Calculated properties

r²SCAN+rVV10 predicts that the etch step (*Si)3SiF + HF(g) → (*Si)2SiF2 + *SiH (HF breaking the Si-Si back bond) on Si(111) terminated with one H per outermost Si atom (1.15 nm² cell) has a bond length of the newly formed Si–F bond in the product state of 1.61 angstrom and a bond length of the newly formed Si–H bond in the product state of 1.50 angstrom.
r²SCAN+rVV10 predicts that the etch step (*N)2(*NH)SiF + HF(g) → (*N)(*NH)SiF2 + *NH (HF breaking the Si-N back bond (to *N), with a neighbouring group of the surface as the proton's relay) on beta-Si3N4 (0001) surface bearing 6.0 NH2 and 6.0 NH per nm² (1.50 nm² cell) has a bond length of the newly formed Si–F bond in the product state of 1.60 angstrom, a length of the new N-H bond in the product (shorter of two) of 1.01 Å and a length of the new N-H bond in the product (longer of two) of 1.01 Å.